Calculated properties

[transition-state theory on r2SCAN+rVV10] amorphous HfO2 with 6.7 OH per nm², reaction HfCl4 → HfCl3* + Cl* at a full inhibitor layer of 1,3-dimethylimidazol-2-ylidene (bound by IMe + H* → C5H9N2*; 0.8 per nm²), 1.19 nm² cell, gas at 10 Pa (remark: not checked against measurements; from a constrained structure, not a true saddle; in the adsorbed product the ligand only bridges to the surface; no saddle was found; one patch of a glass that a learned potential made; the product can fall back, so it assumes a further step that takes 1 s; with estimated vibrations): log10 of the net rate per site in s⁻¹, ignoring competing reactions (150 °C) = -3.5, log10 of the net rate per site in s⁻¹, ignoring competing reactions (250 °C) = -2.7, log10 of the net rate per site in s⁻¹, ignoring competing reactions (350 °C) = -2.1
[transition-state theory on optB88-vdW//r2SCAN+rVV10] a-SiO₂ with a surface OH coverage of 4.1 per nm², reaction O-H* + Mn(iPr-amd)2 → O-Mn(iPr-amd)* + HiPr-amd (Mn(iPr-amd)2 = bis(N,N'-diisopropylacetamidinato)manganese) at a full inhibitor layer of (dimethylamino)trimethylsilane (bound by SiMe3(NMe2) + H* → SiC3H9* + C2H7N; 2.8 per nm²), less one molecule per cell,, cell footprint 1.45 nm², gas pressure set to 10 Pa (remark: not checked against measurements; crowded by its periodic images; one patch of a glass that a learned potential made; the slab has a lower form; with estimated vibrations): log10 of the net rate per site in s⁻¹, ignoring competing reactions (150 °C) = 1.8, log10 of the net rate per site in s⁻¹, ignoring competing reactions (250 °C) = 0.4, log10 of the net rate per site in s⁻¹, ignoring competing reactions (350 °C) = -0.6
[transition-state theory on r2SCAN+rVV10] pristine (100) surface of TiN, reaction MoCl5 → MoCl4* + Cl* at a full inhibitor layer of benzoic acid (bound by PhCOOH → C7H5O2* + ½ H2; 5.6 per nm²), cell footprint 1.78 nm², gas pressure set to 10 Pa (remark: not checked against measurements; a surface atom is drawn up, over an unknown barrier; each molecule is taken to wait as the bound ion; from a constrained structure, not a true saddle; the adsorbed precursor is ionized, so this holds only at about one per cell; the final products' energy is unknown; with estimated vibrations): log10 of the net rate per site in s⁻¹, ignoring competing reactions (250 °C) = -45.4, log10 of the net rate per site in s⁻¹, ignoring competing reactions (400 °C) = -32.9, log10 of the net rate per site in s⁻¹, ignoring competing reactions (550 °C) = -25.6
[transition-state theory on r2SCAN+rVV10] bare W(110) slab, reaction MoOF4 → MoF4* + O* at a full inhibitor layer of butanethiol (bound by BuSH → C4H9S* + ½ H2; 6.1 per nm²), cell footprint 1.48 nm², gas pressure set to 10 Pa (remark: not checked against measurements; from a constrained structure, not a true saddle; the adsorbed precursor is ionized, so this holds only at about one per cell; the inhibitors move aside, over an unknown barrier; the top may be a constrained point on the way into the layer; with estimated vibrations): log10 of the net rate per site in s⁻¹, ignoring competing reactions (250 °C) = -4.6, log10 of the net rate per site in s⁻¹, ignoring competing reactions (400 °C) = -3.5, log10 of the net rate per site in s⁻¹, ignoring competing reactions (550 °C) = -2.8
[transition-state theory on r2SCAN+rVV10] bare Cu(111) slab, reaction Ru(tmm)(CO)3 → Ru(tmm)(CO)2* + CO* (Ru(tmm)(CO)3 = tricarbonyl(trimethylenemethane)ruthenium) at a full inhibitor layer of methanesulfonic acid (bound by MeSO3H → CH3SO3* + ½ H2; 5.4 per nm²), less one molecule per cell,, cell footprint 1.48 nm², gas pressure set to 10 Pa (remark: not checked against measurements; from a constrained structure, not a true saddle; the inhibitors move aside, over an unknown barrier; the product can fall back, so it assumes a further step that takes 1 s; the reference layer relaxed to a lower form; with estimated vibrations): log10 of the net rate per site in s⁻¹, ignoring competing reactions (150 °C) = -17.2
[transition-state theory on r2SCAN+rVV10] bare Ru(0001) slab, reaction HfCl4 → HfCl4* (between the inhibitors) at a full inhibitor layer of (dimethylamino)dimethyl(octyl)silane (bound by SiMe2(nOct)(NMe2) → SiC12H28N* + ½ H2; 1.9 per nm²), cell footprint 1.57 nm², gas pressure set to 10 Pa (remark: not checked against measurements; from a constrained structure, not a true saddle; the inhibitors move aside, over an unknown barrier; the top may be a constrained point on the way into the layer; with estimated vibrations): log10 of the net rate per site in s⁻¹, ignoring competing reactions (150 °C) = 3.9, log10 of the net rate per site in s⁻¹, ignoring competing reactions (250 °C) = 3.2, log10 of the net rate per site in s⁻¹, ignoring competing reactions (350 °C) = 2.7
[transition-state theory on HSE06-D3(BJ)//r2SCAN+rVV10] β-Si₃N₄(0001) slab with surface densities of 6.0 nm⁻² for Cl and 6.0 nm⁻² for NH, reaction N-H* + HfCp(NMe2)3 → N-Hf(C5H5)(NMe2)2* + HNMe2 (HfCp(NMe2)3 = (cyclopentadienyl)tris(dimethylamido)hafnium), cell footprint 1.50 nm², gas pressure set to 10 Pa (remark: r2SCAN+rVV10 missed its lab check on sticking probabilities; a higher saddle may lie on the way; an unconfirmed saddle; an upper limit; the final products' energy is unknown; the product isn't quite the equation's; with estimated vibrations): log10 of the net rate per site in s⁻¹, ignoring competing reactions (150 °C) = -39.4, log10 of the net rate per site in s⁻¹, ignoring competing reactions (250 °C) = -33.1, log10 of the net rate per site in s⁻¹, ignoring competing reactions (350 °C) = -28.8, log10 of the net rate per site in s⁻¹, ignoring competing reactions (450 °C) = -25.7